Calculations on the Cd_Mg defect in Ag3Mg in I4/mmm (1 in 8) with DFT (PBEsol) yield a lattice constant a of 4.082 Å, a lattice constant c of 8.159 Å, a mean distance from the doped site to its 12 nearest neighbours of 2.901 Å and a change in volume per atom of 0.306 %.